We ran DFT-PBE on a (112̄0)-oriented surface of MoWN₂ (P3m1, trigonal) (4.4 Å film) (remark: doubtful: it includes the strain energy of another functional's geometry) and found that its γ_surf is 1.30 J/m2.
When a gallium-for-bismuth substitution (GaBi) (site 2 of 2) in a sheet of Bi₂ScSbTe₆ (1 in 4) is calculated with HSEsol (remark: doubtful), the IP is 5.47 eV.
We ran DFT-PBEsol on RuIrSi4 (R-3m) and found that its average volume per atom is 15.0 Å³/atom.
When a selenium-for-phosphorus substitution (SeP) (site 2 of 4) in Al₅GaAs₂P₄ (Cm, monoclinic) (1 in 12) is calculated with DFT-PBE, the lattice parameter along the a axis is 13.45 angstrom, the unit cell dimension b is 3.660 angstrom, the cell length c is 8.750 angstrom, the mean distance between the dopant and its 6 nearest neighbours is 2.715 angstrom and the lattice volume change on a per-atom basis is 0.957 %.
We ran rev-vdW-DF2 on a (001)-oriented surface of CuCo₂ (P2/m, monoclinic) (12.1 Å film) and found that its net spin moment is 1.09 μ_B/atom.
When the (100) surface of NaScZn4N4 (P2/m) (17.3 Å film) is calculated with PBE0, the theoretical lowest direct bandgap is 2.673 eV.
We ran DFT-PBEsol on a freestanding sheet of Al₃BN₄ and found that its IP is 5.39 eV.
We ran revPBE on a (010) film of BaScGeSi (about 8 Å thick (on the ordered crystal's own axes)) and found that its vacuum work function is 2.47 eV.
When the (11-20) surface of NbSiC2 (R3m) (4.8 Å film) is calculated with DFT-PBE, the density of states within about 0.2 eV of the Fermi energy is 0.271 states/eV per atom.
When a neutral magnesium interstitial (Mgᵢ) in Zn₃MgO₄ (P3m1, trigonal) (32-atom cell, from the pure elements) is calculated with PET-OMat-S (machine-learned potential) (remark: doubtful: the cell, or its vacuum, may be too small for this result), the formation energy is 1.93 eV.
When a (101)-oriented surface of Zr₂Si (I4/mcm, tetragonal) (8.2 Å film) is calculated with DFT-PBE, the vacuum work function is 3.31 eV.
We ran DFT-PBE on Bi6Sb2AsPO8Cl2 (P1) and found that its energy of mixing ΔE_mix (reference states: Bi₃SbPO₄Cl and Bi₃SbAsO₄Cl, both in space group Cm) is 0.747 meV/atom.